Computed values

DFT-r2SCAN run on orthorhombic YF3 (Pnma), (101) surface finished: surface energy γ = 0.65 J m⁻²